First-principles data

Cu4SnP10 (copper tin phosphide) in R3m, migration of the Cu interstitial, ion charge: 1, path: the easiest that leads in all three directions by r²SCAN on a learned potential's paths -> migration energy for three-dimensional diffusion 1.39 eV
Hf3ZrO8 in I-42m, Co on Hf's site, site 4d at 0 0.5 0.25 by HSE06 hybrid DFT (remark: further charges may be stable) -> zero-phonon line (ZPL) for electron capture at q = -1 4.22 eV, reorganisation energy λ for electron capture by a centre of charge -1 1.26 eV, mean energy of the phonons coupled to electron capture by a center of charge -1 63 meV, lower limit of the Huang-Rhys parameter for electron capture at q = -1 20.1, classical electron capture barrier ΔEb (initial charge -1) 1.74 eV, emission peak energy for radiative electron capture in charge state -1 2.96 eV
wurtz-kesterite Ag2S4SiZn, Zn_Ag defect, Wyckoff position 2a (0.23, 0.32, 0.75) by r²SCAN with HSE06 band edges -> number of unpaired electrons in the +1 charge state 0.00, number of unpaired electrons in the 0 charge state 1, number of unpaired electrons in the -1 charge state 0.00
YCuSe2 (yttrium copper selenide) in P2/m, V_Cu defect, growth conditions giving the lowest defect formation energy by r²SCAN with HSE06 band edges -> defect formation energy at the valence band maximum (q = 0) 0.83 eV, defect formation energy at the valence band maximum (q = -1) 0.86 eV